| crystal | method | remark | result |
|---|---|---|---|
| SnO grown at 540 °C (anion share 1) with Na at a doping level of 10^19.15 cm⁻³ | VASP (PBEsol) | - | log₁₀(p/cm⁻³) 19.43; acceptor binding energy 0.0606 eV; log10 of the compensating charge density in cm⁻³ 13.29; supersaturation of the dopant -0.0180 eV |
| crystal of CuGaSe₂ grown at anion share 0.9, copper share 1 and a temperature of 575 °C, with phosphorus doping of 10^18 per cm³ | VASP (PBEsol with hybrid band edges) | - | log₁₀(p/cm⁻³) 17.51; acceptor binding energy 0.0408 eV; log10 of the compensating charge density in cm⁻³ 18.62; supersaturation of the dopant 0.0476 eV |
| niobium-doped WS₂ with a dopant concentration of 10^15.3 cm⁻³, annealed at 650 °C after growth at 675 °C, an anion share of 0.6 and a hydrogen partial pressure of 10^−0.5 bar | VASP (PBEsol) | hydrogen from H2 or its compound with the anion, whichever gives it the lower chemical potential | log₁₀(p/cm⁻³) 15.29; acceptor binding energy 0.110 eV; supersaturation of the dopant -1.54 eV |
| SnS with 10% SnSe, doped with 10^17.8 cm⁻³ Na, grown at 300 °C with anion share 0.85 | Our DFT code (r²SCAN) | - | log₁₀(p/cm⁻³) 19.29; supersaturation of the dopant -0.401 eV |
| zinc-doped GaAs with a dopant concentration of 10^18.8 cm⁻³, annealed at 475 °C after growth at 600 °C, an anion share of 0.33 and a hydrogen partial pressure of 10^−1 bar | HSE (33% exact exchange) defect energies in mass action | - | log₁₀(p/cm⁻³) 18.80; supersaturation of the dopant -0.187 eV |
| ZnTe grown at 800 °C (anion share 1) with Li at a doping level of 10^15 cm⁻³ | Our DFT code (r²SCAN) | - | log₁₀(p/cm⁻³) 19.04; log10 of the compensating charge density in cm⁻³ 13.13; supersaturation of the dopant -1.42 eV |
| SnS grown at 700 °C (anion share 0.9) with Na at a doping level of 10^19.7 cm⁻³ | VASP (PBEsol with hybrid band edges) | - | log₁₀(p/cm⁻³) 19.90; log10 of the compensating charge density in cm⁻³ 15.18 |
| GaAs–GaP alloy (5% GaP) doped with Zn to 10^16.9 cm⁻³, grown at 700 °C, anion share 0.2 and a hydrogen partial pressure of 10^−2 bar, with a post-growth anneal at 500 °C | Our DFT code (r²SCAN) | - | log₁₀(p/cm⁻³) 16.88; supersaturation of the dopant -1.03 eV |
| niobium-doped WSe₂ with a dopant concentration of 10^20.65 cm⁻³, annealed at 475 °C after growth at 1100 °C, an anion share of 0.62 and a hydrogen partial pressure of 10^−1.5 bar | VASP (PBEsol) | - | log₁₀(p/cm⁻³) 20.65; acceptor binding energy 0.0789 eV; log₁₀ solid solubility (cm⁻³) 21.23; supersaturation of the dopant -0.415 eV |
| 4H-SiC crystal grown in hydrogen (10^0 bar, 2200 °C, anion share 1) with Al incorporated at 10^20.2 cm⁻³ | VASP (PBEsol) | hydrogen from H2 or its compound with the anion, whichever gives it the lower chemical potential | log₁₀(p/cm⁻³) 19.77; log10 of the compensating charge density in cm⁻³ 16.25; supersaturation of the dopant -0.512 eV |
| SnSe grown at 300 °C (anion share 1) with Tl at a doping level of 10^19.04 cm⁻³ | HSE (33% exact exchange) defect energies in mass action | - | log₁₀(p/cm⁻³) 19.04 |
| C-doped GaAs–5% GaP (doping level 10^16 cm⁻³) annealed at 500 °C after growth at 700 °C in 10^−2 bar of hydrogen at anion share 0.89 | Our DFT code (r²SCAN) | - | log₁₀(p/cm⁻³) 15.99; acceptor binding energy 0.0211 eV; log10 of the compensating charge density in cm⁻³ 14.29; supersaturation of the dopant 1.16 eV |
| Ge:Ga,Sn grown at 900 °C with [Ga] = 10^20.45 cm⁻³ and [Sn] = 10^20.7 cm⁻³ | Our DFT code (r²SCAN) | - | log₁₀(p/cm⁻³) 20.45; log₁₀ solid solubility (cm⁻³) 20.95; supersaturation of the dopant -0.214 eV |
| CuI, doped with 10^15.1 cm⁻³ Na and 10^15 cm⁻³ Cd, grown at 350 °C with anion share 0.75 | VASP (PBEsol with hybrid band edges) | - | log₁₀(p/cm⁻³) 19.14; acceptor binding energy 0.150 eV; log₁₀ solid solubility (cm⁻³) 17.27; supersaturation of the dopant -0.269 eV |
| GaAs:Mg,S ([Mg] = 10^20.52 cm⁻³, [S] = 10^17.3 cm⁻³) grown at 1000 °C with anion share 0.6 | VASP (PBEsol) | - | log₁₀(p/cm⁻³) 20.45; log10 of the compensating charge density in cm⁻³ 19.21; log₁₀ solid solubility (cm⁻³) 19.99; supersaturation of the dopant 0.278 eV |
| BP, doped with 10^18.45 cm⁻³ Be, grown at 1100 °C with anion share 1 | Our DFT code (r²SCAN) | - | log₁₀(p/cm⁻³) 18.22; acceptor binding energy 0.0727 eV; log₁₀ solid solubility (cm⁻³) 18.22; supersaturation of the dopant 0.0765 eV |